Q: What does PBEsol give for Ag substituting for Ir in TiIrAl5 (P4/mmm) (1 in 4)?
A: The N(E) within ~0.4 eV of EF is 0.478 states/eV per atom.

Q: What does r2SCAN give for the (010) surface of Sc6PAs5 (C2/m) (17.1 Å film)?
A: The workfunction is 4.32 eV.

Task: estimate the r2SCAN result for S2 Se1 Te3 Zn6 (Cm).
Answer: me* 0.15 m0

Q: What does r2SCAN give for Co2 Ga1 Y2 (C2/c)?
A: The bulk elastic modulus is 90 GPa.

Task: estimate the mBJ result for a silicon substitutional on phosphorus (site 1 of 2) in Al4 As1 P2 Sb1 (I-4) (on 1 of 8 sublattice sites) (remark: doubtful).
Answer: theoretical largest Eg near the Fermi energy 1.162 eV

Q: What does WC give for the (10-10) surface plane of Cu1 In1 (P6/mmm) (10.7 Å thick film) (remark: doubtful: it includes the strain energy of another functional's geometry)?
A: The surface formation energy is 1.20 J/m².

Q: What does PBEsol give for Ag3 Pt1 Ta1 (Cm)?
A: The vt (polycrystal) is 2.079 km/s and the Debye temperature from elastic wave velocities is 274.2 K.

Task: estimate the vdW-DF-cx result for the (110) surface plane of Ag1 Pd1 Sc1 (I4mm) (9.7 Å thick film) (remark: doubtful: it includes the strain energy of another functional's geometry).
Answer: surface formation energy 1.40 J/m²